Calculations on the (110) ordered TiNiGe0.5Si0.5 surface [Pmc2_1, #26] (slab thickness = 9.7 Å) with DFT (LDA) (remark: doubtful: it includes the strain energy of another functional's geometry) yield a surface energy of 3.08 J m⁻².
Calculations on the (11-20) AlK2F6 surface [P-3m1, #164] (slab thickness = 11.2 Å) with HISS (remark: doubtful: it includes the strain energy of another functional's geometry) yield a surface energy of 0.21 J m⁻².